Simulation summary

Calculations on the 72 Ga atoms in amorphous Ga$_2$O$_3$ (undefected host, quenched structure no. 6) with LAK on r²SCAN geometries (remark: such values missed their lab check; a learned potential made the glass) yield a mean size of the quadrupole coupling C_Q of ⁷¹Ga (over all) of 17.0 MHz, a mean size of the quadrupole coupling C_Q of ⁷¹Ga (over the 37 bonded to 4 O) of 16.9 MHz, a mean size of the quadrupole coupling C_Q of ⁷¹Ga (over the 31 bonded to 5 O) of 17.6 MHz and a mean size of the quadrupole coupling C_Q of ⁷¹Ga (over the 4 bonded to 6 O) of 13.0 MHz.
Calculations on the 60 Ga atoms in amorphous Ga-Zn-O with Ga:Zn = 5:1 (undefected host, quenched structure no. 6) with LAK on r²SCAN geometries (remark: such values missed their lab check; a learned potential made the glass) yield a mean size of the quadrupole coupling C_Q of ⁷¹Ga (over all) of 15.6 MHz, a mean size of the quadrupole coupling C_Q of ⁷¹Ga (over the 43 bonded to 4 O) of 16.4 MHz, a mean size of the quadrupole coupling C_Q of ⁷¹Ga (over the 14 bonded to 5 O) of 12.1 MHz and a mean size of the quadrupole coupling C_Q of ⁷¹Ga (over the 3 bonded to 6 O) of 19.6 MHz.